Simulation summary

- Co3InSnS2 (space group R-3m), (0001) surface, no spin: r2SCAN+rVV10 surface energy 1.17 J/m2
- Ti<sub>5</sub>Si<sub>4</sub> (space group P4<sub>1</sub>2<sub>1</sub>2), (201) surface plane: r²SCAN surface energy 2.16 J/m2
- Ba<sub>3</sub>ZrRu<sub>2</sub>O<sub>9</sub> (space group P6<sub>3</sub>/mmc), (10-12) surface plane: r²SCAN surface energy 1.28 J/m2
- La8Sc7InO24 (space group P-1), (20-3) surface: r²SCAN surface energy 1.23 J/m2
- ZrCu<sub>4</sub>Ag (space group F-43m), (331) surface plane: PBEsol surface energy 2.01 J/m2
- AgCu<sub>7</sub>P<sub>8</sub>N<sub>16</sub> (space group I-4), (102) surface plane: PBEsol (remark: may be polar) surface energy 1.54 J/m2
- tantalum dioxide (space group P2<sub>1</sub>/c), (011) surface plane: r²SCAN surface energy 1.33 J/m2
- Ti<sub>3</sub>Ru (space group Immm), (001) surface plane: LDA surface energy 2.61 J/m2
- Y2MgGe2 (space group Cmmm), (130) surface: r²SCAN surface energy 1.04 J/m2
- Hf6Ni16Si7 (space group Fm-3m), (331) surface, no spin: r²SCAN surface energy 2.53 J/m2
- CdGeN2 (space group Pna21), (120) surface: r²SCAN surface energy 1.63 J/m2
- Ba<sub>2</sub>GdMoO<sub>6</sub> (space group I4/m), (1-10) surface plane: r²SCAN surface energy 0.98 J/m2
- NaAu<sub>2</sub>Al<sub>2</sub> (space group P4/nmm), (103) surface plane: r²SCAN surface energy 0.78 J/m2
- CaLa<sub>2</sub>SnO<sub>6</sub> (space group R-3), (0001) surface plane: r²SCAN surface energy 1.23 J/m2
- hexagonal GST (space group P-3m1), (0001) surface plane: r2SCAN+rVV10 surface energy 0.16 J/m2
- La<sub>2</sub>SnTe (space group I4<sub>1</sub>/amd), (101) surface plane: r²SCAN surface energy 0.70 J/m2
- Ca5Si2N6 (space group C2/m), (11-1) surface: r²SCAN surface energy 1.23 J/m2
- Na<sub>2</sub>CuIn<sub>2</sub> (space group R-3m), (11-23) surface plane: r²SCAN (remark: perhaps lowered by a distortion) surface energy 0.30 J/m2
- TlCu<sub>3</sub>Se<sub>3</sub> (space group R-3), (11-23) surface plane: r²SCAN surface energy 0.26 J/m2
- Sc<sub>3</sub>ZrO (space group Cm), (110) surface plane: r²SCAN surface energy 1.49 J/m2
- KCu4S4 (space group P-3m1), (10-11) surface: r²SCAN surface energy 0.38 J/m2
- NiPdSi<sub>2</sub> (space group P2<sub>1</sub>/m), (11-1) surface plane, nonmagnetic calculation: r²SCAN surface energy 1.50 J/m2
- In<sub>17</sub>WMo<sub>3</sub>O<sub>36</sub> (space group P1), (01-2) surface plane: r²SCAN (remark: may be polar) surface energy 0.99 J/m2
- Ba5Al6O14 (space group Cmc21), (110) surface: r²SCAN surface energy 0.91 J/m2